{"formula": "NiCu8 (001)", "sg": "I4/mmm, No. 139", "case": "3.6-Å-thick slab", "xc": "r²SCAN", "average nearest-neighbor distance ⟨dNN⟩ [angstrom]": 2.432, "film thickness (nucleus to nucleus) [angstrom]": 1.747, "min. internuclear distance [angstrom]": 2.408}
{"formula": "MgCd4ZnTe6", "sg": "P3m1", "case": "Ag substituting for Cd (site 3 of 4), 1 in 12", "xc": "HSE06", "remark": "doubtful", "calculated maximum gap around the Fermi energy [eV]": 1.528, "net magnetic moment of the simulation cell (spin only) [μB]": 0.000, "largest single-site spin moment (m_max) [μB]": 0.000}
{"formula": "In3GaP4", "sg": "I-42m", "xc": "PET-OMat-S (machine-learned potential)", "cell volume per atom [A^3/atom]": 24.9}
{"formula": "La4CoBi2 (100)", "sg": "I4/mmm, No. 139", "case": "9.9-Å-thick slab", "xc": "r²SCAN", "surface energy per unit area [J m⁻²]": 0.74}
{"formula": "VPd2NiGe2 (001)", "sg": "P2_1/m, No. 11", "case": "14.4-Å-thick slab", "xc": "r²SCAN", "near-Fermi-level density of states (DOS, window half-width ≈ 0.2 eV) [states/eV per atom]": 0.488, "spin polarization around the Fermi energy [%]": 11.74, "largest single-site spin moment (m_max) [μB]": 2.259}
{"formula": "ordered Mg0.5Cd0.25Zn0.25O (010)", "sg": "Cm, No. 8", "case": "5.0-Å-thick slab", "xc": "GGA-PBEsol", "E_vac − E_CBM [eV]": 3.85}
{"formula": "WTiO4", "sg": "Pmc21", "xc": "GGA-PBEsol", "bulk modulus B [GPa]": 40}
{"formula": "Fe3PtNi2 (110)", "sg": "P4/mmm, No. 123", "case": "7.3-Å-thick slab", "xc": "SevenNet-0 (machine-learned potential)", "surface energy per unit area [J m⁻²]": 1.68}
{"formula": "Ti8Si (100)", "sg": "I4/mmm, No. 139", "case": "17.2-Å-thick slab", "xc": "WC", "near-Fermi-level density of states (DOS, window half-width ≈ 0.2 eV) [states/eV per atom]": 1.276}
{"formula": "CaCuBN", "sg": "P4/nmm, No. 129", "case": "neutral vacancy on the B sublattice, 32-atom simulation cell", "xc": "r²SCAN", "average nearest-neighbor outward relaxation at the defect site [angstrom]": 0.096, "maximum host-atom displacement [angstrom]": 0.102}
{"formula": "NaAgN2O4 (100)", "sg": "Fdd2, No. 43", "case": "5.8-Å-thick slab", "xc": "GGA-PBEsol", "average nearest-neighbor distance ⟨dNN⟩ [angstrom]": 1.497}
{"formula": "4Hb-TaS2", "case": "Li incorporated on the Ta sublattice (site 2 of 2), substituted fraction x = 1/12", "xc": "BEEF-vdW", "near-Fermi-level density of states (DOS, window half-width ≈ 0.4 eV) [states/eV per atom]": 0.475}
{"formula": "Pd8Au3", "case": "slab model of the (100) surface, film thickness ~8 Å, {510}-oriented with respect to the parent cubic axes, Pt in place of the outermost Pd", "xc": "HSE06", "work function Φ [eV]": 5.23}
{"formula": "CaNbRh2 (110)", "sg": "P4/mmm, No. 123", "case": "8.9-Å-thick slab", "xc": "r²SCAN+D3(BJ)", "work function Φ [eV]": 3.60}
{"formula": "PtNi3 (10-10)", "sg": "R-3m, No. 166", "case": "6.8-Å-thick slab", "xc": "HISS", "near-Fermi-level density of states (DOS, window half-width ≈ 0.2 eV) [states/eV per atom]": 0.255, "spin polarization around the Fermi energy [%]": -16.55, "largest single-site spin moment (m_max) [μB]": 0.998}
{"formula": "Sc6As5Se", "sg": "C2/m, No. 12", "case": "neutral antisite Se on the As sublattice (site 3 of 3), 36-atom supercell, elemental reference states", "xc": "r²SCAN", "ΔEf [eV]": -0.65}